Computed values

With PBEsol, Reuss's bound at 300 K, we obtain for Ni3ZnN (space group Pm-3m) a bulk modulus in the Reuss approximation at 300 K calculated with the PBEsol functional of 210 GPa.